First-principles data

DFT (PBEsol) predicts that TaAs2 (C2/m) (+3% uniaxial strain along [010]) has a strain energy of 9.321 meV per atom and a σ (uniaxial, tension positive) of 5.491 GPa.
r2SCAN+SOC gives NbPdSi (Pnma) (+2.4% equibiaxial strain in (010), other strain components zero) a near-Fermi-level density of states (DOS, window half-width ≈ 0.4 eV) of 0.543 states/eV per atom.